Computed values

GGA-PBEsol gives triclinic Ba₄MnNi₃As₄N₂ [P1, No. 1] a net magnetization of 0.0 μB/atom.
BLYP predicts that the (10-11) surface of Fe3Al [P63/mmc] (9.0 Å film) has a net magnetization of 1.7 μB/atom.
r²SCAN predicts that a (010)-oriented surface of orthorhombic ZnVO₃ [Cmcm, No. 63] (15.2 Å film) has a net magnetization of 0.2 μB/atom.
BEEF-vdW predicts that tetragonal Fe₂CoB₂ [P4/mbm, No. 127] has a net magnetization of 0.9 μB/atom.
r2SCAN+rVV10 gives tetragonal MnCoTe₂ [P-4m2, No. 115] a net magnetization of 1.4 μB/atom.
BLYP+U gives α-manganese sulfate a net magnetization of 0.8 μB/atom.
SOGGA predicts that a slab cut parallel to the (001) plane of Ti₅MoMn₆ (about 12 Å thick ({110} on the underlying cubic axes)) has a net magnetization of 0.3 μB/atom.
r2SCAN+rVV10 gives MnAu2Zn [Fm-3m] a net magnetization of 1.1 μB/atom. As measured, MnAu2Zn (B2, Pm-3m) has a saturation moment per atom of 1.15 μB.
GGA-PBEsol gives orthorhombic VAl₂Fe [Fmmm, No. 69] a net magnetization of 0.8 μB/atom.
TASK gives monoclinic MnRuIr₄ [P2/m, No. 10] a net magnetization of 0.4 μB/atom.
LAK predicts that TiVO4 [I-4m2] has a net magnetization of 0.2 μB/atom.
r²SCAN predicts that a (100) film of HfMn2P2 (about 8 Å thick (on the ordered crystal's own axes), with Cr for the outermost Mn) has a net magnetization of 0.8 μB/atom.
HSE12s gives a (001)-oriented surface of orthorhombic Hf₂CrN₃ [Immm, No. 71] (9.2 Å film) a net magnetization of 0.6 μB/atom.
HSE predicts that monoclinic TaMn₂Fe₂Cd [C2, No. 5] has a net magnetization of 1.6 μB/atom.
r²SCAN predicts that monoclinic ordered Ba₁.₅Sr₀.₅CuSi₂O₇ [Cm, No. 8] has a net magnetization of 0.1 μB/atom.
optPBE-vdW gives TiBr2I [Ama2] a net magnetization of 0.0 μB/atom.